Simulation summary

rVV10 predicts that a Se atom occupying a S lattice site (site 1 of 3) in NbSn2S6 (P-3m1) (1 of 24 replaced) has a substitution energy E_sub of 0.4 eV.
SevenNet-0 (machine-learned potential) gives an As atom occupying a Se lattice site in ordered MgSe0.25Te0.75 (P-4m2) (1 of 4 replaced) a substitution energy E_sub of 1.7 eV.